Calculated properties

[Mo(H$_3$SiO$_4$)(OH)$_3$(H$_2$O)] in aqueous solution, trigonal bipyramidal, triplet, ligand bound by 1 O, protonated at O ×3; ligand, in any protonation state: silicate by ωB97M-V/SMD//B3LYP-D4 with no outer waters → Mo partial atomic charge (IAO) 1.72 e, Σq_IAO over the H$_3$SiO$_4$ ligand -0.57 e, IAO charge on the water ligand 0.18 e, average intrinsic atomic orbital (IAO) charge per OH ligand -0.44 e, maximum hydrogen IAO charge 0.443 e, spin population on Mo 1.87